Compound & Space group & Theory & Remark & Result \\
\hline
Ag2SrBaO8 & #1 & GW (G0W0 from r²SCAN) & - & theoretical minimum direct band gap 2.255 eV \\
Pb4Cd2Se3S3 & #1 & PBEsol & doubtful & orientationally averaged effective hole mass (harmonic average) 0.274 m_0 \\
Co5NiGe3 & #193 & LDA (VWN) & doubtful: the smearing may have much effect on the result & total magnetic moment per atom 0.1 μB per atom \\
NiFe3S6 & #148 & r²SCAN & doubtful & E_f -0.4 eV per atom \\